Calculated properties

crystal & symmetry & theory & result \\
\hline
Ca2BaSi6 & Immm, orthorhombic & r²SCAN & worst-axis resistivity scaling figure of merit ρ0 × λ 63.0 ×10⁻¹⁶ Ω m² \\
Zn4CuSc & Pmma, orthorhombic & r²SCAN & formation energy -0.2 eV per atom \\
GaPtLu & Pnma, orthorhombic & r²SCAN & color coordinate L* 73; color coordinate a* 1; CIELAB yellow-blue coordinate b* 5; chroma in the CIE L*a*b* colour space 6 \\
Hf3Zr2Sn2 & C2/m & r²SCAN & color coordinate L* 77; color coordinate a* 1; CIELAB yellow-blue coordinate b* 3; chroma in the CIE L*a*b* colour space 3 \\